crystal & space group & case & functional & result \\
\hline
Ga$_{2}$Al$_{2}$N$_{3}$P & Pmm2 & - & DFT (LDA) & DOS within ~0.4 eV of E$_{F}$ 0.047 states/eV per atom \\
β-Zr & Im-3m & - & DFT-PBEsol & DOS within ~0.4 eV of E$_{F}$ 1.886 states/eV per atom \\
Ca-Pd compound CaPd$_{5}$ & P6/mmm & Sr substitutional on Ca, 1 out of 6 & DFT-PBEsol & DOS within ~0.4 eV of E$_{F}$ 0.821 states/eV per atom \\
La-Pt-In-Ga compound La$_{3}$Pt$_{3}$In$_{2}$Ga & Amm2 & - & DFT-PBEsol & DOS within ~0.4 eV of E$_{F}$ 0.643 states/eV per atom; LaPtIn–LaPtGa mixing energy (P-62m endmembers as reference) 1.117 meV atom⁻¹ \\